| Formula | Space group | Case | Method | Result |
|---|---|---|---|---|
| tetragonal CuSe2Tl | I-42d, no. 122 | biaxial ε∥ = -1.5%, (110) plane | GGA-PBEsol | strain component in the direction normal to (110) 1.444 % |
| ZrRuN2 | R-3m | +1% biaxial strain in the (0001) plane | PET-OMAD-S+D3(BJ) (machine-learned potential) | E_strain 5.370 meV atom⁻¹; mean in-plane normal stress in the tension-positive convention 7.649 GPa |